Simulation summary

With HSE06, we obtain for the (110) facet of Co5CuGa4 (space group P4/mmm, No. 123) (8.0 Å film) a WF of 4.24 eV.
With HSE06, we obtain for a (010) film of In5Ge (about 8 Å thick, with Al for the outermost In) a calculated band gap E_g of 0.00 eV.
With r2SCAN+D3(BJ)+SOC, we obtain for the (110) facet of Ge2Mo2Si8W3 (space group C2/m, No. 12) (7.8 Å film) a density of states N(E) averaged over approximately E_F ± 0.2 eV of 0.410 states/eV per atom.
With HISS, we obtain for AlCu2Pt (space group I-4m2, No. 119) a density of states N(E) averaged over approximately E_F ± 0.4 eV of 0.259 states/eV per atom.
With r2SCAN, we obtain for Al4InPSb4 (space group I-4, No. 82) a hole effective mass (harmonic mean over directions) of 0.237 m_0.
Calculations on a La-on-Ba substitution in AtBa2N2 (space group P-1, No. 2) (1 in 12) with r2SCAN (remark: doubtful: it includes the strain energy of another functional's geometry) yield a ΔE_sub of -0.73 eV.
Calculations on the (110) facet of In3Rh7 (space group C2/m, No. 12) (7.7 Å film) with HSE06 yield a calculated band gap E_g of 0.00 eV.
With HSE06, we obtain for a Co-on-Cu substitution (site 1 of 2) in AsCu3S4 (space group I-42m, No. 121) (1 in 15) a density of states N(E) averaged over approximately E_F ± 0.4 eV of 0.122 states/eV per atom.
With LDA, we obtain for Cl2Co2O4Sr3 (space group I4/mmm, No. 139) a net magnetic moment μ of 0.39 μB per atom.
With r2SCAN+D3(BJ), we obtain for the (100) facet of Mg3Se4Sn (space group I-42m, No. 121) (12.3 Å film) a γ_surf of 0.86 J m⁻².
Calculations on MoNbSe6W (space group Cm, No. 8) with HSE03 yield a calculated band gap E_g of 0.00 eV.
Calculations on the (010) facet of Co2La6N (space group C2/m, No. 12) (7.7 Å film) with BEEF-vdW yield a density of states N(E) averaged over approximately E_F ± 0.2 eV of 1.246 states/eV per atom.